Simulation summary

When substitutional Mg (Mg_{Au}) in Au (space group Fm3̄m) (sublattice concentration 1/27) is calculated with LDA, the electronic DOS in a window of about ±0.4 eV centered on the Fermi energy is 0.293 states/eV per atom.
We ran HSE12s on B substituting for Al (site 3 of 3) in Ga5Al3N6P2 (space group Cm) (1 in 6) and found that its electronic DOS in a window of about ±0.4 eV centered on the Fermi energy is 0.009 states/eV per atom.
We ran HSE06 on a neutral vacant Zn site (Va_{Zn}) in SrMg₂Zn₂In₂ intermetallic (space group R3̄m) (49-atom simulation cell) and found that its electronic DOS in a window of about ±0.4 eV centered on the Fermi energy is 0.272 states/eV per atom.
We ran r2SCAN on 2H-Ag and found that its electronic DOS in a window of about ±0.4 eV centered on the Fermi energy is 0.265 states/eV per atom.
When substitutional Ti on the Zr site (Ti_{Zr}) (15-fold site) in Zr₅Ge₃ (zirconium germanide) (space group P6₃/mcm) (sublattice concentration 1/20) is calculated with r2SCAN, the electronic DOS in a window of about ±0.4 eV centered on the Fermi energy is 0.515 states/eV per atom.
We ran revTPSS on Sc₃CoGa₃Ge₂ (scandium cobalt gallium germanide) (space group P31m) and found that its electronic DOS in a window of about ±0.4 eV centered on the Fermi energy is 0.356 states/eV per atom.
We ran PBEsol on substitutional Sn on the Mg site (Sn_{Mg}) in Ba₂MgGa₇ intermetallic (space group P4̄m2) (sublattice concentration 1/4) and found that its electronic DOS in a window of about ±0.4 eV centered on the Fermi energy is 0.290 states/eV per atom.
When a neutral vacant N site (Va_{N}) (site 2 of 5) in Ga₅AlN₅As (space group Cm) (36-atom simulation cell) is calculated with HSE06, the electronic DOS in a window of about ±0.4 eV centered on the Fermi energy is 0.094 states/eV per atom.